DFT results

Q: What does r2SCAN+rVV10//rev-vdW-DF2 give for the reaction MoH2Cp2(g) + 2 SiH4(g) → MoSi2(s) + CpH(g) + 3/2 C2H4(g) + C2H2(g) + 3 H2(g) (remark: this method missed its lab check, putting depositions too far uphill)?
A: The ΔE_elec of reaction is 0.58 eV, the reaction free energy at 200 °C with each gas at 1 bar is -1.76 eV, the reaction free energy at 300 °C with each gas at 1 bar is -2.25 eV and the reaction free energy at 400 °C with each gas at 1 bar is -2.74 eV.

Task: estimate the RPBE//rev-vdW-DF2 result for the reaction 5 Mo(N(CH3)2)4(g) + 3 SiH4(g) → Mo5Si3(s) + 16 HN(CH3)2(g) + 4 CH3NCH2(g) (remark: this method missed its lab check, putting depositions too far uphill).
Answer: ΔE_elec of reaction -9.40 eV, reaction free energy at 200 °C with each gas at 1 bar -17.58 eV, reaction free energy at 300 °C with each gas at 1 bar -19.40 eV and reaction free energy at 400 °C with each gas at 1 bar -21.20 eV

Q: What does RPBE//rev-vdW-DF2 give for the WCl6/CH3CH2OH process for W, WCl6(g) + 3 CH3CH2OH(g) → W(s) + 3 CH3CHO(g) + 6 HCl(g) (remark: this method missed its lab check, putting depositions too far uphill)?
A: The ΔE_elec of reaction is 3.07 eV, the reaction free energy at 200 °C with each gas at 1 bar is -1.23 eV, the reaction free energy at 300 °C with each gas at 1 bar is -1.96 eV and the reaction free energy at 400 °C with each gas at 1 bar is -2.69 eV.

Q: What does rev-vdW-DF2 give for the reaction Ti(C6H6)2(g) + 2 SiH3N(CH3)2(g) → TiSi2(s) + C6H6(g) + 2 CH3NCH2(g) + 3 C2H2(g) + 4 H2(g) (remark: this method missed its lab check, putting depositions too far uphill)?
A: The ΔE_elec of reaction is 8.16 eV, the reaction free energy at 200 °C with each gas at 1 bar is 2.77 eV, the reaction free energy at 300 °C with each gas at 1 bar is 1.80 eV and the reaction free energy at 400 °C with each gas at 1 bar is 0.81 eV.